Simulation summary

GaAlSb₂ (P4̄m2), W on the Al site, an ordered alloy; r2SCAN+rVV10 (remark: this charge state isn't settled); nearest-neighbor W-Sb distance (charge state 0): 2.64 Å; distance of the W atom from the lattice site, charge 0: 0.03 Å